Calculated properties

[r2SCAN] monoclinic Nb3 S3 Se3 Ta1 in Pm: K_0 = 78 GPa
[EAM (force field)] tetragonal Fe-Pt-Pd-Ni compound FePtPdNi in I-4m2: K_0 = 196 GPa
[PBEsol] rhombohedral rubidium bromide (RbBr) in R3m: K_0 = 14 GPa [experiment: RbBr (Fm-3m): bulk modulus 13.24 GPa (298 K, isothermal)]
[PET-OMat-S (machine-learned potential)] orthorhombic Cs2 Cu2 S1 Se1 in Amm2: K_0 = 15 GPa
[SevenNet-l3i5 (machine-learned potential)] rhombohedral potassium strontium tin bromide K2SrSnBr6 in R3: K_0 = 17 GPa
[PBEsol] Ta5Ru6Pt in Immm: K_0 = 279 GPa
[EAM (force field)] tetragonal Fe-Ni compound FeNi5 in P4/mmm: K_0 = 218 GPa
[PET-MAD-S 1.6 (machine-learned potential)] orthorhombic Ti-Nb-Mo compound Ti3NbMo5 in Imm2: K_0 = 150 GPa